First-principles data

MoOICl3 (P1) | rev-vdW-DF2 | density ρ: 3.834 g/cm3 | average nearest-neighbor distance: 2.187 Å | unit-cell parameter a: 3.881 Å | lattice parameter b: 6.367 Å | unit-cell parameter c: 6.581 Å | average distance from Cl to the nearest atom: 2.315 Å
Fr2NiF4 (I4/mmm) | HSE | density ρ: 5.245 g/cm3 | average nearest-neighbor distance: 2.209 Å | unit-cell parameter a: 6.691 Å | unit-cell parameter c: 8.213 Å | average distance from F to the nearest atom: 1.821 Å
Ta3NbNi4 (I4mm) | r²SCAN | density ρ: 12.65 g/cm3 | average nearest-neighbor distance: 2.570 Å | unit-cell parameter a: 4.449 Å | unit-cell parameter c: 11.55 Å | mean interatomic distance between tantalum and its 14 nearest neighbouring atoms: 2.873 Å | mean interatomic distance between niobium and its 14 nearest neighbouring atoms: 2.875 Å
TiMnCo2 (P4/mmm) | r²SCAN (remark: doubtful) | density ρ: 7.329 g/cm3 | average nearest-neighbor distance: 2.534 Å | mean interatomic distance between titanium and its 8 nearest neighbouring atoms: 2.534 Å | mean interatomic distance between manganese and its 8 nearest neighbouring atoms: 2.534 Å
InAl2GaAs2Sb2 (Cm) | r²SCAN | density ρ: 4.810 g/cm3 | average nearest-neighbor distance: 2.543 Å | unit-cell parameter a: 15.72 Å | lattice parameter b: 4.254 Å | unit-cell parameter c: 7.347 Å | lattice parameter β (conventional cell): 117.4 degrees
K2HfZrO6 (Cm) | HSE | density ρ: 5.134 g/cm3 | average nearest-neighbor distance: 2.029 Å | lattice parameter b: 4.123 Å | unit-cell parameter c: 7.217 Å | lattice parameter β (conventional cell): 119.7 degrees | mean interatomic distance between hafnium and its 6 nearest neighbouring atoms: 2.103 Å
Pd5PtB4 (C2) | r²SCAN | density ρ: 10.60 g/cm3 | average nearest-neighbor distance: 2.140 Å | unit-cell parameter a: 9.157 Å | lattice parameter b: 5.727 Å | unit-cell parameter c: 5.373 Å | lattice parameter β (conventional cell): 121.0 degrees
AgPd5Al9 (R3) | r²SCAN | density ρ: 6.048 g/cm3 | average nearest-neighbor distance: 2.530 Å | unit-cell parameter a: 7.354 Å | unit-cell parameter c: 15.52 Å | mean interatomic distance between silver and its 11 nearest neighbouring atoms: 2.745 Å | mean interatomic distance between palladium and its 11 nearest neighbouring atoms: 2.694 Å
K4CuAgSb2 (C2/m) | HSE | density ρ: 3.493 g/cm3 | average nearest-neighbor distance: 3.081 Å | unit-cell parameter a: 8.197 Å | lattice parameter b: 10.56 Å | unit-cell parameter c: 6.279 Å | lattice parameter β (conventional cell): 91.56 degrees
Hf5Nb4C6 (P1) | GGA-PBEsol | density ρ: 10.88 g/cm3 | average nearest-neighbor distance: 2.192 Å | unit-cell parameter a: 5.524 Å | lattice parameter b: 5.569 Å | unit-cell parameter c: 7.764 Å | mean interatomic distance between hafnium and its 3 nearest neighbouring atoms: 2.255 Å
MgCdZn2Se2S2 (Cm) | GGA-PBEsol | density ρ: 4.415 g/cm3 | average nearest-neighbor distance: 2.403 Å | unit-cell parameter a: 26.49 Å | lattice parameter b: 4.015 Å | unit-cell parameter c: 6.952 Å | lattice parameter β (conventional cell): 94.99 degrees
Zr2Au2AlGa (P-4m2) | HSE | density ρ: 9.072 g/cm3 | average nearest-neighbor distance: 2.711 Å | mean interatomic distance between gallium and its 4 nearest neighbouring atoms: 2.726 Å | mean interatomic distance between aluminum and its 4 nearest neighbouring atoms: 2.703 Å
Ta2WTeS5 (Cm) | r2SCAN+D3(BJ) | density ρ: 7.407 g/cm3 | average nearest-neighbor distance: 2.445 Å | unit-cell parameter a: 13.68 Å | lattice parameter b: 3.365 Å | unit-cell parameter c: 8.810 Å | lattice parameter β (conventional cell): 112.8 degrees
ScGaSi2O7 (C2) | r²SCAN | density ρ: 3.925 g/cm3 | average nearest-neighbor distance: 1.698 Å | unit-cell parameter a: 6.375 Å | lattice parameter b: 8.286 Å | unit-cell parameter c: 4.637 Å | lattice parameter β (conventional cell): 102.3 degrees
Y6Rh4Zn5Au (Amm2) | r²SCAN | density ρ: 7.466 g/cm3 | average nearest-neighbor distance: 2.745 Å | unit-cell parameter a: 7.741 Å | lattice parameter b: 12.07 Å | unit-cell parameter c: 6.993 Å | mean interatomic distance between gold and its 10 nearest neighbouring atoms: 3.019 Å
MgHfZnCd (Pmmm) | r²SCAN | density ρ: 8.312 g/cm3 | average nearest-neighbor distance: 2.887 Å | mean interatomic distance between zinc and its 14 nearest neighbouring atoms: 3.111 Å | mean interatomic distance between cadmium and its 14 nearest neighbouring atoms: 3.111 Å